Formula, Space group, System, Theory, Remark, Result
Ca2BiF, "P4/nmm, #129", -, optB88-vdW, without LO-TO splitting, highest-frequency Γ mode without LO–TO splitting 298 1/cm
pyrite-type MgTe2(110) surface, -, thickness t = 7.4 Å, r2SCAN, -, E_vac − E_VBM 4.97 eV